Calculated properties

Cd2FeGeO4 (space group P1) by r2SCAN+U -> energy separation to the next valence band of the same spin 0.22 eV
Np2Zr2O5Se2 (space group I4/mmm) by HSE06 -> calculated band gap Eg 1.56 eV
intermetallic Mg14InSn (space group P4/mmm) by r2SCAN -> average interband dielectric loss factor ε″ over the 800–2500 nm band 60
BaAg3Sb2 (barium silver antimonide) (space group C2/m) by r2SCAN+rVV10 -> electronic density of states N(EF) with SO coupling 0.22 per eV per atom
intermetallic ScZr5Al2 (space group Pbam) by r2SCAN -> σ_abs/V for a small spherical nanoparticle in water at λ = 400–700 nm 15 μm²/μm³, σ_abs/V for a small spherical nanoparticle in water at λ = 700–1350 nm 4.2 μm²/μm³
Co2MnFe3(PO4)6 (space group R3) by r2SCAN+U -> energy above the hull (EAH) 41 meV per atom, mass density 3.57 g/cc
NaBaUO4 (sodium barium uranium oxide) (space group I4mm) by r2SCAN+U -> n(Ba 5p) per atom summed over filled states 5.9, VBM-referenced center of mass of the occupied Ba 5p partial DOS -12.13 eV, n(U 6d) per atom summed over filled states 1.7, VBM-referenced center of mass of the occupied U 6d partial DOS -4.05 eV, n(U 5f) per atom summed over filled states 2.6, VBM-referenced center of mass of the occupied U 5f partial DOS -1.63 eV
intermetallic Sr3RhBi (space group C2/m) by r2SCAN+rVV10 -> smallest rhodium–rhodium separation d_min 2.49 angstrom, Sr–Rh nearest-neighbor distance 2.87 angstrom, Sr–Bi nearest-neighbor distance 3.34 angstrom
Ca6ZrS8 (calcium zirconium sulfide) (space group Fm-3m) by r2SCAN + SOC -> spin-splitting parameter α of the conduction band 0.00 eV Å
intermetallic YSc3Ag4 (space group P4/mmm) by r2SCAN -> bare intraband plasma frequency ħω_p 4.88 eV, minimum unscreened ħω_p over polarizations 4.46 eV, energy of the lowest-lying plasmon 11.11 eV, Q_LSP (−ε′/ε″) at 633 nm 0.37, solar absorptance of an opaque sample 40 %, VLT (10 nm film) 51 %
intermetallic MgVRhIr (space group F-43m) by r2SCAN -> bare intraband plasma frequency ħω_p 2.41 eV, energy of the lowest-lying plasmon 17.25 eV, solar absorptance of an opaque sample 41 %, VLT (10 nm film) 17 %, average interband dielectric loss factor ε″ over the 800–2500 nm band 41
intermetallic La3PdGa3 (space group C2/m) by r2SCAN -> formation enthalpy -0.75 eV per atom